Computed values

r²SCAN run on triclinic Ni3RhPd intermetallic (space group #2) finished: C45 = -20.8 GPa, C46 = -13.9 GPa, C56 = 3.3 GPa